zinc-blende InP (F-43m), lead-on-indium substitution (PbIn) / r2SCAN+rVV10 (remark: this charge state isn't settled) / distance from the Pb atom to its nearest neighbour, P (charge 0) 2.68 Å / displacement of the Pb atom from the lattice site (charge 0) 0.07 Å